Calculated properties

Ti5Ga4 [P6_3/mcm, No. 193], uniaxially strained by +2% along [0001] / LDA (VWN) / D(E) averaged from about 0.4 eV below to about 0.4 eV above E_F: 1.114 states/eV per atom
SbNb2AsO10 [Pm, No. 6], biaxially strained by +2.4% in the (001) plane / r2SCAN (remark: doubtful) / D(E) averaged from about 0.4 eV below to about 0.4 eV above E_F: 0.059 states/eV per atom / strain energy E_s: 12.01 meV atom⁻¹
ZrMoMnOs [I-4m2, No. 119] / LDA / D(E) averaged from about 0.4 eV below to about 0.4 eV above E_F: 0.980 states/eV per atom / max. atomic spin moment m_s: 0.819 Bohr magnetons
ordered ScTe0.5Se0.5 [P3m1, No. 156] / r²SCAN+D3(BJ) (remark: doubtful: the average over energy may be far from the value at the Fermi level itself, and can even change the other way) / D(E) averaged from about 0.4 eV below to about 0.4 eV above E_F: 0.550 states/eV per atom
NbW4MoC6 [P-6m2, No. 187] / PBE / D(E) averaged from about 0.4 eV below to about 0.4 eV above E_F: 0.275 states/eV per atom
MnGa [Pm-3m, No. 221], same cell size and shape as MnNi / r2SCAN (remark: doubtful) / D(E) averaged from about 0.4 eV below to about 0.4 eV above E_F: 0.971 states/eV per atom
Hf6CN5 [P-3m1], -0.5% uniaxial strain along [1-100] / r²SCAN+rVV10 / D(E) averaged from about 0.4 eV below to about 0.4 eV above E_F: 0.263 states/eV per atom
spinel LiTi2O4 [Fd-3m, No. 227] / PBEsol / D(E) averaged from about 0.4 eV below to about 0.4 eV above E_F: 0.336 states/eV per atom
GaB5P3As3 [P3m1, No. 156], uniaxially strained by +1.5% along [0001] / r2SCAN / D(E) averaged from about 0.4 eV below to about 0.4 eV above E_F: 0.172 states/eV per atom
Hf4Co7Ge6 [Im-3m, No. 229], biaxially strained by -1.5% in the (001) plane / PBE / D(E) averaged from about 0.4 eV below to about 0.4 eV above E_F: 0.475 states/eV per atom / strain energy E_s: 6.748 meV atom⁻¹ / mean in-plane normal stress in the tension-positive convention: -5.133 GPa
MoV3Se8 [C2/m] / PBEsol / D(E) averaged from about 0.4 eV below to about 0.4 eV above E_F: 0.611 states/eV per atom / spin polarisation near the Fermi level: 3.91 % / max. atomic spin moment m_s: 1.131 Bohr magnetons
barium iron niobate [P4/mmm, No. 123], P4/mmm ordered phase, 67% dissimilar pairs / PBEsol / D(E) averaged from about 0.4 eV below to about 0.4 eV above E_F: 0.187 states/eV per atom / spin polarisation near the Fermi level: -40.41 % / max. atomic spin moment m_s: 3.433 Bohr magnetons / ΔE relative to the P4/mmm ordered structure (33% unlike pairs): 1.001 meV atom⁻¹
Co6HfZr2Si6 [C2/m, No. 12], uniaxially strained by -0.75% along [100] / LDA / D(E) averaged from about 0.4 eV below to about 0.4 eV above E_F: 0.560 states/eV per atom / strain energy E_s: 0.737 meV atom⁻¹ / axial stress under uniaxial loading (tensile positive): -2.276 GPa
RuAl5Cu [P-6m2, No. 187] / PBE / D(E) averaged from about 0.4 eV below to about 0.4 eV above E_F: 0.440 states/eV per atom
CdCuAl4O8 [F-43m, No. 216] / PBEsol (remark: doubtful) / D(E) averaged from about 0.4 eV below to about 0.4 eV above E_F: 0.245 states/eV per atom / spin polarisation near the Fermi level: -74.25 %
CaTi4O8 [R-3m, No. 166] / PBEsol / D(E) averaged from about 0.4 eV below to about 0.4 eV above E_F: 0.475 states/eV per atom